Calculated properties

formula, space group, system, theory, remark, result
carborundum, "F-43m, no. 216", "Sc_Si at the C-core Lomer edge dislocation, Burgers vector 1/2⟨110⟩, line along ⟨110⟩, glide plane (001), core structure: 5/7 ring, one defect per 12.3 Å of line", DFT (r2SCAN), this method missed its lab check in Si; the crystal between the cell's cores is strongly sheared, "Eb to the dislocation (Eb > 0 attractive), EF − E_VBM = 0.34 eV 2.72 eV; Eb to the dislocation (Eb > 0 attractive), EF − E_VBM = 1.66 eV 2.72 eV"
elemental silicon, "Fd-3m, no. 227", "interstitial As in the core of the full 60° dislocation, Burgers vector 1/2⟨110⟩, line along ⟨110⟩, glide plane (111), core structure: glide set, with a 5/7 ring and its core atoms paired along the line, one defect per 15.4 Å of line", DFT (r2SCAN), this method missed its lab check, binding energy to the dislocation in charge state +1 (positive = attractive) 3.14 eV; binding energy to the dislocation in charge state -1 (positive = attractive) 2.98 eV